According to HSEsol, a CsAuH₃(100) slab (I4/mmm) (d_slab = 12.5 Å) has an ionization potential of 5.91 eV.